reaction of the OH⁻ anion with Si(NH2)3–N(CH3)SiH3 (model compound for SiCN) that cleaves the Si–N linkage in water, 3 further explicit waters, etchant at 1 mol/L, associative path by PBE0-D3(BJ)/SMD//B3LYP-D4 (remark: this method missed its lab check; ωB97M-V's Si-N barriers are far below those from measured etch rates) -> Gibbs free energy barrier at 25 °C (largest rise from the reactants or any preceding minimum) 67.7 kJ mol⁻¹, log10 of the pseudo-first-order Eyring rate constant per bond in s⁻¹ at 25 °C and 1 mol/L etchant 0.9
the reaction Ti(N(CH3)2)* + H* → Ti* + HN(CH3)2* on Al-terminated Al3Ti(110) by harmonic transition-state theory on r2SCAN+rVV10//rev-vdW-DF2 (remark: the same calculation in rev-vdW-DF2 missed its lab check on barriers; the program warned about an electronic state; may include the slab's own magnetism; a lower minimum lies just before the saddle) -> log₁₀(k_1/s⁻¹), forward step, per site with θ = 1 for each adsorbed reactant, T = 200 °C -3.5, log₁₀(k_1/s⁻¹), forward step, per site with θ = 1 for each adsorbed reactant, T = 300 °C -0.6, log₁₀(k_1/s⁻¹), forward step, per site with θ = 1 for each adsorbed reactant, T = 400 °C 1.4
Ru (0001), bare, TiCl4 adsorbed on a full inhibitor layer of acetylacetone (enol) (bound by Hacac → C5H7O2* + ½ H2; 2.5 per nm²), less one molecule per cell,, 1.57 nm² cell by r2SCAN+rVV10 (remark: not checked against measurements) -> adsorption energy for molecular (undissociated) adsorption, negative if favourable -1.43 eV
Dy-doped wurtzite GaN with Dy on 25% of cation sites, stress-free, one quasi-random Ga36Dy12N48 cell, uniform polarization reversal through the layered hexagonal structure by r2SCAN (remark: the same calculation in r2SCAN+rVV10 missed its lab check; real films switch at far lower fields) -> intrinsic coercive field from max. dE/dP along the path, forward switching 28.3 MV/cm, E_c (intrinsic, max. path slope, backward) 26.3 MV/cm